DFT results

CaSr2F6 in Immm, No. 71; r²SCAN+rVV10; mass per unit volume 4.04 g/cm3; ΔE vs. competing phases 11 meV per atom; cohesion energy 5.54 eV atom⁻¹
hexagonal CdTe; r²SCAN+rVV10; mass per unit volume 5.75 g/cm3; ΔE vs. competing phases -285 meV per atom; cohesion energy 2.43 eV atom⁻¹ [experiment: density = 5.9 g/cm³ (wurtzite, 300 K); CdTe (ZnS type, F-43m): cohesive energy = 99 kcal/mol (atomization enthalpy at 298 K, thermochemical cycle)]